{"formula": "ScPd4Zn3", "sg": "R-3m", "xc": "r2SCAN", "unscreened free-carrier plasma energy ħω_p [eV]": 5.80, "minimum unscreened plasma energy over polarizations [eV]": 5.07, "lowest plasmon excitation energy [eV]": 11.37, "−Re(ε)/Im(ε) at a wavelength of 633 nm": 0.17, "solar absorptance of an opaque sample [%]": 38, "daylight transmittance of a 10 nm film [%]": 31}
{"formula": "Zn5Pd3", "sg": "No. 65", "xc": "r2SCAN", "unscreened free-carrier plasma energy ħω_p [eV]": 6.31, "minimum unscreened plasma energy over polarizations [eV]": 5.28, "lowest plasmon excitation energy [eV]": 12.06, "−Re(ε)/Im(ε) at a wavelength of 633 nm": 0.96, "solar absorptance of an opaque sample [%]": 30, "daylight transmittance of a 10 nm film [%]": 41}
{"formula": "Zn4Zr3Y", "sg": "No. 166", "xc": "r2SCAN", "unscreened free-carrier plasma energy ħω_p [eV]": 2.71, "minimum unscreened plasma energy over polarizations [eV]": 2.55, "lowest plasmon excitation energy [eV]": 14.63, "solar absorptance of an opaque sample [%]": 46, "daylight transmittance of a 10 nm film [%]": 23, "width of the photon-energy range with hyperbolic dispersion [eV]": 0.00}
{"formula": "InPt2Ca2Ge3", "sg": "No. 8", "xc": "r2SCAN", "unscreened free-carrier plasma energy ħω_p [eV]": 4.48, "minimum unscreened plasma energy over polarizations [eV]": 4.11, "lowest plasmon excitation energy [eV]": 14.16, "solar absorptance of an opaque sample [%]": 45, "daylight transmittance of a 10 nm film [%]": 30, "width of the photon-energy range with hyperbolic dispersion [eV]": 0.00}
{"formula": "Ga4Rh2Ca3", "sg": "No. 12", "xc": "r2SCAN", "unscreened free-carrier plasma energy ħω_p [eV]": 3.14, "minimum unscreened plasma energy over polarizations [eV]": 2.30, "lowest plasmon excitation energy [eV]": 12.40, "−Re(ε)/Im(ε) at a wavelength of 633 nm": 0.28, "solar absorptance of an opaque sample [%]": 41, "daylight transmittance of a 10 nm film [%]": 29}
{"formula": "Y8Ge3AsS4", "sg": "No. 166", "xc": "r2SCAN", "unscreened free-carrier plasma energy ħω_p [eV]": 2.90, "lowest plasmon excitation energy [eV]": 16.30, "solar absorptance of an opaque sample [%]": 63, "daylight transmittance of a 10 nm film [%]": 44, "width of the photon-energy range with hyperbolic dispersion [eV]": 0.00, "mean imaginary dielectric constant ε₂ due to interband transitions at wavelengths of 800 to 2500 nm": 7.3}
{"formula": "AlPt2Rh8", "sg": "No. 12", "xc": "r2SCAN", "unscreened free-carrier plasma energy ħω_p [eV]": 3.91, "minimum unscreened plasma energy over polarizations [eV]": 3.44, "−Re(ε)/Im(ε) at a wavelength of 633 nm": 1.0, "solar absorptance of an opaque sample [%]": 20, "daylight transmittance of a 10 nm film [%]": 13, "width of the photon-energy range with hyperbolic dispersion [eV]": 0.00}
{"formula": "HfZr2N", "sg": "Cmc21", "xc": "r2SCAN", "unscreened free-carrier plasma energy ħω_p [eV]": 2.54, "minimum unscreened plasma energy over polarizations [eV]": 1.61, "lowest plasmon excitation energy [eV]": 15.33, "solar absorptance of an opaque sample [%]": 46, "daylight transmittance of a 10 nm film [%]": 22, "width of the photon-energy range with hyperbolic dispersion [eV]": 0.00}